{"compound": "HgPb2Br4", "space_group": "C2/m", "method": "vdW-DF3-opt2", "calculated smallest direct gap [eV]": 1.316}
{"compound": "B5P2AsBi2", "space_group": "C2", "system": "under 10 GPa", "method": "SCAN+rVV10", "calculated smallest direct gap [eV]": 1.703}
{"compound": "SrCa2P2", "space_group": "P-3m1", "method": "HSE06 hybrid DFT", "calculated smallest direct gap [eV]": 2.748}
{"compound": "Al2BAs3", "space_group": "P3m1", "system": "under 4.5 GPa", "method": "TASK", "calculated smallest direct gap [eV]": 1.202}